Calculated properties

r²SCAN+rVV10 predicts that Nb$_{3}$Al$_{5}$O$_{12}$ in P$\bar{3}$c1, No. 165 has a magnetic moment of 0.00 μB/atom.

r²SCAN+rVV10 gives Al3NiDy3Si2 in P-62m, hexagonal (remark: 4f moments left out) a magnetic moment of 0.00 μB/atom.

DFT (PBEsol) gives ε-dititanium nitride a magnetic moment of 0.00 μB/atom.

r²SCAN+U gives Er2Mo2O7 in P21 (remark: 4f moments left out; the magnetic order is undecided) a magnetic moment of 0.36 μB/atom.

DFT (r2SCAN) predicts that LiAgSb in F-43m has a magnetic moment of 0.00 μB/atom.

r²SCANh gives Ti$_{8}$Sr$_{7}$BaO$_{24}$ in Pm$\bar{3}$m, No. 221 a magnetic moment of 0.00 μB/atom.

DFT (r2SCAN) predicts that LaVN2 in I-42d (remark: the magnetic order is undecided) has a magnetic moment of 0.29 μB/atom.

DFT (r2SCAN) gives LiMg2Ga4 in I4/mmm a magnetic moment of 0.00 μB/atom.

DFT (r2SCAN) gives Hf$_{2}$Mg$_{3}$N$_{4}$ in R$\bar{3}$m, No. 166 a magnetic moment of 0.00 μB/atom.

DFT (r2SCAN) gives Ni$_{2}$Er$_{2}$Si$_{3}$ in Cmcm, No. 63 (remark: 4f moments left out) a magnetic moment of 0.00 μB/atom.

DFT (r2SCAN) gives HgAsP in I212121 a magnetic moment of 0.00 μB/atom.

DFT (r2SCAN) gives MoBe$_{2}$O$_{4}$ in Pnma, No. 62 a magnetic moment of 0.00 μB/atom.

DFT (r2SCAN) predicts that NaCl-type scandium monoselenide has a magnetic moment of 0.00 μB/atom.

DFT (r2SCAN) gives Sr2LaBiAlO4 in P4/nmm a magnetic moment of 0.00 μB/atom.

r²SCAN+rVV10 gives NdSr$_{3}$O$_{4}$ in P2/c, No. 13 (remark: 4f moments left out) a magnetic moment of 0.00 μB/atom.

r²SCAN+rVV10 gives Ba3AsN in Pnma a magnetic moment of 0.00 μB/atom.

revTPSS predicts that InRu$_{4}$Sc$_{3}$ in Im$\bar{3}$m, No. 229 has a magnetic moment of 0.00 μB/atom.

r²SCAN+rVV10 gives AgCs$_{2}$SbSe$_{4}$ in P$\bar{1}$, No. 2 a magnetic moment of 0.00 μB/atom.

r²SCAN+U gives Mg3Ni4O8 in R-3m a magnetic moment of 0.00 μB/atom.

DFT (r2SCAN) gives CoLiB$_{4}$ in Cmmm, No. 65 a magnetic moment of 0.00 μB/atom.

r²SCANh predicts that MgBeSi2C3 in P63/mmc has a magnetic moment of 0.00 μB/atom.

DFT (r2SCAN) gives FeBaN$_{2}$ in C2/c, No. 15 a magnetic moment of 0.00 μB/atom.

hybrid DFT (HSE06) gives TaNaSe$_{2}$ in P6$_{3}$/mmc, No. 194 a magnetic moment of 0.00 μB/atom.

DFT (r2SCAN) gives Nb$_{4}$As$_{3}$N in P6$_{3}$/mmc, No. 194 a magnetic moment of 0.00 μB/atom.

hybrid DFT (HSE06) predicts that Mo$_{2}$Rb$_{3}$N$_{5}$ in R$\bar{3}$c, No. 167 has a magnetic moment of 0.00 μB/atom.

DFT (r2SCAN) predicts that Sc2PtB3C3Bi in R3 has a magnetic moment of 0.00 μB/atom.

DFT (r2SCAN) predicts that Hf3Ti2PbB8 in P-6m2 has a magnetic moment of 0.00 μB/atom.

r²SCAN+rVV10 gives CuNOF4 in P-1 a magnetic moment of 0.00 μB/atom.

hybrid DFT (HSE06) gives sodium hexafluoroscandate in Ia$\bar{3}$, No. 206 a magnetic moment of 0.00 μB/atom.

DFT (r2SCAN) predicts that Rh$_{2}$MgS$_{4}$ in Fd$\bar{3}$m, No. 227 has a magnetic moment of 0.00 μB/atom.

r²SCAN+U gives Rh$_{7}$Cr$_{12}$AlO$_{48}$ in R3, No. 146 a magnetic moment of 0.00 μB/atom.

DFT (r2SCAN) predicts that NbAlO$_{3}$ in P$\bar{6}$m2, No. 187 has a magnetic moment of 0.00 μB/atom.